Computed values

an O vacancy near the interface of nitrided SiO2 on Si(001), 4.0 Å into the amorphous SiO2 from interface 1, at a site bonded to 2 Si, Fermi level at the VBM of Si, against O2 molecules by r2SCAN meta-GGA (remark: one site in one model; not checked against measurements) -> E^f (q = +2) 7.85 eV, E^f (q = +1) 7.60 eV, E^f (q = 0) 5.67 eV
CH2OH on F-precovered Ir(211) (12.8 F/nm²), 1.09 nm² surface supercell by optB88-vdW//rev-vdW-DF2 (remark: the same calculation in rev-vdW-DF2 missed its lab check on clean surfaces) -> formation energy relative to CH4(g), H2O(g) and H2(g) 0.02 eV
TiI on the Al-terminated (110) surface of Al3Ti precovered with 10.7 C/nm², 1.4 nm² surface supercell by r2SCAN+rVV10//rev-vdW-DF2 (remark: the same calculation in rev-vdW-DF2 missed its lab check on clean surfaces; the surface itself rearranges; the layer has a lower arrangement that the search missed; may include a further rebuilding of the surface) -> E_f [reference phases: Ti(s), HI(g), H2(g)] -4.08 eV
an O vacancy near the interface of Hf0.5Zr0.5O2/SiO2 on Si(001), 2.2 Å into the amorphous SiO2 from interface 4, the lower (001) face of Si against SiO2, at a site bonded to 2 Si, Fermi level at the VBM of Si, against O2 molecules by HISS (remark: one site in one model; not checked against measurements) -> E^f (q = +1) 5.63 eV, E^f (q = 0) 5.50 eV
Ga on Hf's site near the interface of amorphous HfO2 on amorphous InGa3Zn2O8, 0.5 Å into the amorphous HfO2 from interface 1, at a site bonded to 6 O, Fermi level at the VBM of amorphous InGa3Zn2O8, against α-Ga and hcp Hf by HISS (remark: one site in one model; not converged with the cell's size; a hybrid's energy for a metal is a doubtful reference; not checked against measurements) -> E^f (q = 0) 7.45 eV, E^f (q = -1) 9.22 eV
adsorbed Ni(CO) on Al-terminated NiAl(100) by r2SCAN+rVV10//rev-vdW-DF2 (remark: the same calculation in rev-vdW-DF2 missed its lab check) -> formation energy taking Ni(s), CH4(g), H2O(g) and H2(g) as the reference states 0.81 eV
a-InGaZnO4 with interstitial O, at a site where it rests at charge 0 as a peroxide ion, with O bonded to Ga at 1.85 Å, In at 2.28 Å, In at 2.29 Å, and O bonded to Zn at 1.96 Å, In at 2.22 Å, Fermi level at the conduction band minimum, against ½O2 by r2SCAN meta-GGA (remark: a learned potential made the glass; not checked against measurements, and a related check on crystals missed; one site in one model; a lower form exists) -> defect formation energy E^f[X^q] for q = -2 -0.55 eV
COOH on Cl-precovered Ru(0001) (5.9 Cl/nm²), 1.02 nm² surface supercell by r2SCAN+rVV10//rev-vdW-DF2 (remark: the same calculation in rev-vdW-DF2 missed its lab check on clean surfaces) -> formation energy relative to H2O(g), CH4(g) and H2(g) 1.48 eV, coverage-induced change in adsorption energy from the clean surface (positive if weaker) 0.38 eV
CH2CC on Al/Cu-terminated η2-CuAl(001) (axis setting b < c < a) by r2SCAN+rVV10//rev-vdW-DF2 (remark: the same calculation in rev-vdW-DF2 missed its lab check) -> ΔE_form (ref. CH4(g) and H2(g)) 4.65 eV
F on O's site in amorphous In-Ga-Zn oxide (In:Ga:Zn = 2:1:1), at an O site originally bonded to Ga at 1.83 Å, Ga at 1.88 Å, In at 2.12 Å, Fermi level at the conduction band minimum, against ½F2 and ½O2 by DD-PBE0 (remark: a learned potential made the glass; not checked against measurements; one site in one model) -> defect formation energy E^f[X^q] for q = +1 -0.01 eV
adsorbed NH2 on Mo(321) with preadsorbed NH at 12.6 per nm², 1.11 nm² surface supercell by optB88-vdW//rev-vdW-DF2 (remark: the same calculation in rev-vdW-DF2 missed its lab check on clean surfaces) -> ΔE_form (ref. NH3(g) and H2(g)) -1.61 eV, coverage-induced change in adsorption energy from the clean surface (positive if weaker) 0.14 eV
cyclo[C(CH3)CH(Si)CHCHCH] adsorbed on Sc/Si-terminated ScSi(010) (axes c < a < b) by RPBE//rev-vdW-DF2 (remark: the same calculation in rev-vdW-DF2 missed its lab check; some starts fell apart, so it may be short-lived) -> formation energy relative to CH4(g), SiH4(g) and H2(g) 7.07 eV
Cl_O in amorphous Ga-Zn oxide (Ga:Zn = 2:1), averaged across sites, EF at the CBM, relative to half the Cl2 and half the O2 energies by r2SCAN meta-GGA (remark: a learned potential made the glass; not checked against measurements; some of its traps are shallow in r2SCAN, and may ionise in a larger cell) -> defect formation energy E^f[X^q] for q = -1 2.98 eV
cyclo[CH(SiI)CHCHCHCH] adsorbed on Ni/Si-terminated NiSi(010) (axes b < a < c) by rev-vdW-DF2 (remark: this method missed its lab check) -> ΔEf [HI(g)/SiH4(g)/CH4(g)/H2(g) reference] 2.55 eV
CH3CH2CH2CH on Rh(100) by rev-vdW-DF2 (remark: this method missed its lab check) -> ΔE_form (ref. CH4(g) and H2(g)) 2.11 eV
Ga vacancy near the Al2SiO5/GaN(0001) interface, 6.1 Å into GaN from interface 1, Ga-face (0001) GaN against Al2SiO5, site bonded to 4 N, EF at the GaN VBM, μ_Ga from α-Ga by HISS (remark: one site in one model; a broken-symmetry spin state; a hybrid's energy for a metal is a doubtful reference; not checked against measurements) -> E^f (q = +1) 6.73 eV